First-principles data

hydroxyl-terminated α-Al2O3(0001) at a bridging OH coverage of 15.3 nm⁻², Cl atom (in Cl2Ti; bonded to Ti; one of 2 alike) of the adsorbed product of the step O-H* + O-TiCl3* → (O)2TiCl2* + HCl (earlier: TiCl4 binds at O-H and loses Cl as HCl), at a coverage of 0.73/nm² by HSE06 ΔSCF on r2SCAN+rVV10 geometries (remark: its lab check passed, but had no case like this; the product may have lower forms) -> core-level Cl 2p3/2 binding energy (from the vacuum level of the adsorbate-free surface, calibrated to one measured line) 202.38 eV